Calculated properties

1. I-42d CuInTe2(110) on I-42d ZnSnSb2(110): HSE06 hybrid DFT (remark: not checked against measurements) valence offset (film less substrate) -0.36 eV, conduction offset (film less substrate) 0.11 eV
2. P-4m2 AlGaAs2(112) [zincblende (110)] covered by I-42d CuInSe2(110), lattice match 2: r²SCAN+rVV10 with HSE06 band edges (remark: not checked against measurements) valence offset (film less substrate) -0.04 eV, conduction offset (film less substrate) -1.05 eV
3. F-43m CuI(100) covered by I-42d CdSnP2(100), lattice match 2: r²SCAN+rVV10 (remark: not checked against measurements) valence offset (film less substrate) -0.23 eV, conduction offset (film less substrate) -0.93 eV
4. P-4m2 AlGaAs2(112) [zincblende (110)] covered by I-42d ZnGeAs2(110), lattice match 2: r²SCAN+rVV10 (remark: not checked against measurements) valence offset (film less substrate) 0.37 eV, conduction offset (film less substrate) -0.41 eV
5. R-3m YOF(0001) covered by Fm-3m PbTe(100): r²SCAN+rVV10 with HSE06 band edges valence offset (film less substrate) 2.92 eV
6. F-43m InSb(110) covered by Pm-3m CsPbF3(110): r²SCAN+rVV10 with HSE06 band edges valence offset (film less substrate) -1.94 eV
7. F-43m SiC(110) covered by R-3m CdCN2(01-12): r²SCAN+rVV10 with HSE06 band edges valence offset (film less substrate) -0.23 eV, conduction offset (film less substrate) 1.15 eV
8. Pm-3m KZnF3(100) covered by Fd-3m ZnFe2O4(100): r²SCAN+rVV10 with HSE06 band edges valence offset (film less substrate) 2.22 eV, conduction offset (film less substrate) -1.27 eV
9. P-4m2 AlGaAs2(001) [zincblende (100)] covered by I-42d MgSiAs2(001), lattice match 3: r²SCAN+rVV10 with HSE06 band edges (remark: not checked against measurements) valence offset (film less substrate) -0.10 eV, conduction offset (film less substrate) -0.09 eV
10. I-42d ZnSnP2(100) covered by F-43m GaAs(100), lattice match 2: HSE06 hybrid DFT (remark: not checked against measurements) valence offset (film less substrate) 0.30 eV, conduction offset (film less substrate) -0.08 eV [experiment: the interface of GaAs with ZnSnP2: valence band offset = 0.13 eV (in size, staggered gaps), conduction band offset = 0.03 eV (in size, staggered gaps)]
11. C2/c Ta2O5(100) covered by R-3m SnSb2Te4(0001): r²SCAN+rVV10 with HSE06 band edges valence offset (film less substrate) 4.17 eV, conduction offset (film less substrate) -0.30 eV
12. Ama2 Sr2GeSe4(010) covered by P42/mnm GeO2(100): r²SCAN+rVV10 with HSE06 band edges valence offset (film less substrate) -2.42 eV, conduction offset (film less substrate) -1.30 eV
13. P-3m1 HfS2(0001) covered by Fm-3m PrN(100): r²SCAN+rVV10 with HSE06 band edges (remark: 4f levels left out) valence offset (film less substrate) 1.33 eV, conduction offset (film less substrate) -0.09 eV
14. P42/mnm SnO2(100) on F-43m GaAs(110): r²SCAN+rVV10 with HSE06 band edges valence offset (film less substrate) -3.18 eV, conduction offset (film less substrate) -1.64 eV
15. Pmn21 Cu2ZnSiS4(010) on Cmc21 Rb2S3(110): r²SCAN+rVV10 with HSE06 band edges valence offset (film less substrate) -0.33 eV, conduction offset (film less substrate) -0.03 eV
16. Fd-3m CoAl2O4(110) covered by Pbcn Rh2S3(001): r²SCAN+rVV10 with HSE06 band edges valence offset (film less substrate) 0.92 eV, conduction offset (film less substrate) -3.03 eV
17. P4/nmm PrOCl(001) covered by P63/mmc SrCuAs(10-10): r²SCAN+rVV10 with HSE06 band edges (remark: 4f levels left out) valence offset (film less substrate) 4.72 eV, conduction offset (film less substrate) -0.64 eV
18. I-42d ZnSnSb2(110) on P-4m2 CdZnTe2(100) [zincblende (110)]: r²SCAN+rVV10 with HSE06 band edges (remark: not checked against measurements) valence offset (film less substrate) 0.75 eV, conduction offset (film less substrate) -0.42 eV
19. P42/nmc ZrO2(100) on P-4m2 InGaAs2(100) [zincblende (110)]: r²SCAN+rVV10 with HSE06 band edges valence offset (film less substrate) -3.15 eV, conduction offset (film less substrate) 1.98 eV
20. Cmc21 Bi2GeO5(100) covered by Pm-3m PbTiO3(100): r²SCAN+rVV10 with HSE06 band edges valence offset (film less substrate) 1.32 eV
21. Fm-3m KCl(110) covered by R-3m Sr3V2O8(01-12): r²SCAN+rVV10 with HSE06 band edges valence offset (film less substrate) -0.17 eV, conduction offset (film less substrate) -1.53 eV
22. I4/mmm Bi2O2Te(112) covered by Cmc21 Y3GaO6(110): r²SCAN+rVV10 with HSE06 band edges valence offset (film less substrate) -2.58 eV
23. P-1 Te3SeO8(001) covered by P21/c La2SiO5(010): r²SCAN+rVV10 with HSE06 band edges valence offset (film less substrate) -0.16 eV, conduction offset (film less substrate) 2.17 eV
24. P-4m2 Si3Ge(112) [diamond structure (110)] covered by F-43m ZnS(110): r²SCAN+rVV10 (remark: not checked against measurements) valence offset (film less substrate) -1.65 eV, conduction offset (film less substrate) 0.61 eV
25. P4/nmm LaCuOS(001) covered by Pna21 ZnCl2(010): r²SCAN+rVV10 with HSE06 band edges valence offset (film less substrate) -2.83 eV, conduction offset (film less substrate) -0.12 eV
26. I41/amd Mg2NF(101) covered by P63/mmc WS2(0001): r²SCAN+rVV10 with HSE06 band edges valence offset (film less substrate) -0.38 eV, conduction offset (film less substrate) -2.55 eV
27. P-3m1 Mg3Nb6O11(10-10) on I4/mcm BaTe2(101): r²SCAN+rVV10 with HSE06 band edges valence offset (film less substrate) -0.68 eV, conduction offset (film less substrate) -0.57 eV
28. P4/ncc Sr3SiO5(110) covered by Pnma Ca2SiO4(010): r²SCAN+rVV10 with HSE06 band edges valence offset (film less substrate) -1.17 eV, conduction offset (film less substrate) -0.85 eV
29. R-3m CaGa2As2(20-25) covered by P-6m2 InSe(0001): r²SCAN+rVV10 with HSE06 band edges valence offset (film less substrate) -1.48 eV, conduction offset (film less substrate) -0.78 eV
30. R3m MoS2(0001) covered by I-42d CuInS2(101): r²SCAN+rVV10 with HSE06 band edges valence offset (film less substrate) 0.05 eV, conduction offset (film less substrate) -0.17 eV
31. I4mm BaSrTi2O6(110) [perovskite (100)] covered by Fm-3m KI(100): r²SCAN+rVV10 with HSE06 band edges valence offset (film less substrate) 1.53 eV, conduction offset (film less substrate) 2.94 eV
32. F-43m AlP(110) on P-4m2 InGaP2(112) [zincblende (110)]: r²SCAN+rVV10 with dielectric-dependent hybrid r²SCAN band edges (remark: not checked against measurements) valence offset (film less substrate) -0.89 eV, conduction offset (film less substrate) -0.24 eV